Simulation summary

Q: What does HSE06 give for the (112̄0) facet of CdHgSeTe in R3m (d_slab = 4.5 Å)?
A: The computed E_g (direct) is 2.240 eV.

Q: What does HSE06 give for the (100) facet of AgCd₂GaO₄ in I4̄2m (d_slab = 5.1 Å)?
A: The ionisation energy is 7.10 eV.

Task: estimate the HSE06@PBE result for an ultrathin sheet of Sb₄Se₃Te₃ in Cm (2-layer).
Answer: computed energy band gap 0.61 eV
Experiment gives bulk Sb2Se1.5Te1.5 (alloy) an optical gap of 0.09 eV (optical properties).

Q: What does r2SCAN give for the (112̄0) facet of Ga₃Al₂N₂As₃ in R3m (d_slab = 5.5 Å)?
A: The conduction band minimum below the vacuum level is 4.37 eV.

Task: estimate the PBEsol result for the (100) facet of K₂CdCl₄ in C2/m (d_slab = 22.9 Å).
Answer: ionisation energy 6.04 eV

Q: What does PBEsol give for Ge(In) (next to 6 Pd) in Y₂PtPd₃In₂ in P3m1 (site fraction 1/8)?
A: The substitutional energy is -0.06 eV.

Q: What does TASK give for Ag(Se) (site 2 of 2) in beta-SeO₂ (site fraction 1/8)?
A: The net magnetic moment of the simulation cell (spin only) is 1 μ_B and the largest local spin magnetic moment μ_spin is 0.476 μ_B.

Task: estimate the LDA result for a neutral S vacancy (site 1 of 5) in Hf4S5Te3 in Pm (24-atom cell, from the pure elements) (remark: doubtful: it includes the strain energy of another functional's geometry).
Answer: defect formation enthalpy ΔH_f 4.77 eV

Task: estimate the PET-OMAD-S (machine-learned potential) result for MgRhPdZn in F4̄3m.
Answer: polycrystalline shear modulus in the Voigt-Reuss-Hill approximation 63.60 GPa, Young's modulus E in the Hill approximation 165.6 GPa, elastic constant C11 192.0 GPa, elastic constant C12 112.4 GPa, elastic constant C44 87.08 GPa and isotropic Poisson ratio (VRH) 0.301

Q: What does r2SCAN give for As substituting for Ge in MgGeP2 in I-42d (1 in 8)?
A: The substitutional energy is 1.50 eV.

Task: estimate the MS-B86bl result for a (100) surface slab of Ta₂WTiC₄ (approx. thickness 9 Å, Zr instead of the outermost Ti).
Answer: mean density of states in a window of roughly ±0.2 eV centred on E_F 0.405 states/eV per atom

Task: estimate the vdW-DF-C09 result for the (100) surface of PdTl2Br2Cl4 in I4/mmm (6.9 Å film).
Answer: conduction band minimum below the vacuum level 6.08 eV

Task: estimate the r2SCAN+rVV10 result for BaSrTaNbO₆ in F4̄3m.
Answer: V/N 13.4 Å^3/atom

Q: What does PBEsol give for the (001) surface of YCrO3 in Pnma (7.8 Å film) (remark: not the ground state)?
A: The conduction band minimum below the vacuum level is 3.55 eV.

Q: What does LDA give for Zr4InC2Se in P-6m2?
A: The mean density of states in a window of roughly ±0.4 eV centred on E_F is 0.262 states/eV per atom.

Task: estimate the r2SCAN+SOC result for BaAg₂Sb₂ in P4/nmm.
Answer: formation energy -0.58 eV atom⁻¹